{"compound": "strontium platinum gallium germanide Sr2Pt6GaGe", "space_group": "#12", "method": "r2SCAN", "cell volume per atom [Å3/atom]": 21}
{"compound": "BaCaPI", "space_group": "#160", "method": "r²SCAN+rVV10", "energy separation between the two highest valence bands [eV]": 0.00}
{"compound": "TbNi2B2C", "space_group": "I4/mmm", "method": "r2SCAN", "optical absorption per unit volume of a small spherical particle in water between 400 and 700 nm [μm²/μm³]": 17, "optical absorption per unit volume of a small spherical particle in water between 700 and 1350 nm [μm²/μm³]": 7.3}
{"compound": "MnCrS4", "space_group": "C2/m", "method": "r²SCAN+rVV10", "plasma frequency ωp [eV]": 2.54, "root-mean-square Fermi velocity [×10⁵ m/s]": 3.53, "product of electrical resistivity ρ and carrier mean free path λ [×10⁻¹⁶ Ω m²]": 28.4, "smallest principal plasma frequency [eV]": 2.17, "Drude plasma energy (maximum over directions) [eV]": 2.88, "ρλ along the most favorable axis [×10⁻¹⁶ Ω m²]": 21.4}
{"compound": "La3TiO4Cl5", "space_group": "#62", "method": "r2SCAN", "n(La 5d) per atom summed over filled states": 1.1, "DOS-weighted average of E − E_VBM over occupied La 5d states [eV]": -2.30, "n(La 4f) per atom summed over filled states": 0.2, "DOS-weighted average of E − E_VBM over occupied La 4f states [eV]": -1.45, "n(Ti 3d) per atom summed over filled states": 2.0, "DOS-weighted average of E − E_VBM over occupied Ti 3d states [eV]": -2.60}
{"compound": "La6Al2SiSe14", "space_group": "P3", "method": "r²SCAN+rVV10", "bulk modulus [GPa]": 56}
{"compound": "Dy-Co-In compound DyCo2In", "space_group": "#51", "method": "r2SCAN", "partial DOS of Dy 5d states at EF per eV and Dy atom": 0.56, "partial DOS of Co 3d states at EF per eV and Co atom": 0.62, "partial DOS of In 5s states at EF per eV and In atom": 0.021, "partial DOS of In 5p states at EF per eV and In atom": 0.23}
{"compound": "strontium magnesium titanium oxide Sr4MgTi3O12", "space_group": "#229", "method": "HSE06", "maximum absolute local magnetic moment on O (atomic-sphere integration) [μ_B]": 0.20}